| compound | system | functional | remark | result |
|---|---|---|---|---|
| gas-phase reaction Zn(C2H5)2 → ZnH(C2H5) + C2H4 | - | transition-state theory on PBE0-D3(BJ) with Lindemann falloff | the same calculation in ωB97M-V missed its lab check on main-group rates | log10 of the rate coefficient in s⁻¹ at 300 °C with N₂ as bath gas at 100 Pa -4.4 |
| Si₄₀O₄₀N₁₈C₁₀H₁₄ model of amorphous SiOCN with 11 at.% hydrogen | reaction Si-O + CH3OH → Si-OCH3 + H-O of one molecule with one Si-O bond, at one 1.68 Å bond picked for a low product, with the attacked Si bonded to 2 O, 1 N and 1 C, and the leaving O to 2 Si at an angle of 153° to the bond | transition-state theory on r2SCAN+rVV10 | not checked against measurements; the glass is a bond-switching model; may be several orders of magnitude too high; no tunnelling or back reaction | log10 of the rate constant in s⁻¹ from the pre-reaction complex at 25 °C -12.3; log10 of the reaction rate per bond in s⁻¹ at 25 °C, in equilibrium with the gas at 1 bar -12.3 |